Computed values

Calculations on In3Sn4P3S4 (space group P1, #1) with DFT-HSE06 yield a calculated band gap Eg of 1.33 eV.
With DFT-HSE06, we obtain for potassium tetrafluorochlorate (KClF4) (space group I4/mcm, #140) a volume of 17.4 Å³ per atom.
Calculations on barium iridium hydride (Ba2IrH5) (space group Pmn21, #31) with DFT-HSE06 yield a calculated minimum direct band gap of 1.33 eV.
Calculations on barium silver lead phosphide (Ba4AgPbP) (space group P4/mmm, #123) with DFT-PBEsol yield a volume of 35.5 Å³ per atom.
Calculations on cesium selenide (Cs2Se3) (space group Cmc21, #36) with DD-RSH-CAM with spin-orbit coupling yield an offset of the lowest direct gap above the band gap calculated with DD-RSH-CAM of 0.08 eV.
With DFT-r2SCAN, we obtain for LuPt2Ga2 (space group I4/mmm) a fraction of incident solar radiation absorbed by a flat surface of 32 %, a −ε′/ε″ (633 nm) of 1.33, a reflectance R at λ = 633 nm of 73 % and a visible light transmission (VLT) at 10 nm film thickness of 50 %.
Calculations on lithium gallium fluoride (LiGaF3) (space group P-1, #2) with DFT-r2SCAN yield a volume of 12.6 Å³ per atom.
Calculations on niobium nitride (Nb3N4) (space group I-4m2, #119) with DFT-r2SCAN yield an electron-phonon resistivity at 300 K of 150.2 μΩ cm.
Calculations on LiLaPo2 (space group R-3m, #166) (temperature: 300) with self-consistent phonons (a learned potential corrected by PBEsol, on DFT's structure as the potential relaxed it when warm) yield a lowest static phonon frequency in the supercell at room temperature from SCPH with a PBEsol-corrected machine-learning potential of 14 cm-1, a static SCPH frequency of the lowest cell-doubling mode at room temperature with a PBEsol-corrected potential of 21 cm-1, a static frequency ω of the lowest-lying q = 0 optical phonon at room temperature by SCPH on a PBEsol-corrected potential of 64 cm-1, a SCPH anharmonicity score at room temperature for the structure relaxed by a PBEsol-corrected machine-learned interatomic potential of 0.34, a V_atom (300 K, SCPH, PBEsol-corrected machine-learned force field) of 33.04 Å³ per atom and a vibrational Helmholtz free energy F_vib at room temperature from SCPH calculations with a PBEsol-corrected interatomic potential of -67.9 meV atom⁻¹.
With r2SCAN+rVV10, we obtain for lithium barium lutetium selenide (LiBaLuSe3) (space group Cmcm, #63) a largest principal value of the r2SCAN BTE lattice thermal conductivity tensor at room temperature of 3.23 W/(m K).
Calculations on hurlbutite (CaBe2(PO4)2) with DFT-HSE06 yield a calculated minimum direct band gap of 7.87 eV.
Calculations on KSbTe2 (space group C2/c) with r2SCAN+rVV10 yield a calculated band gap Eg of 1.01 eV.